DFT results

Within RS-DDH, AgC$_2$N$_3$ in Cmcm, #63 is found to have a computed E$_g$ of 4.58 eV.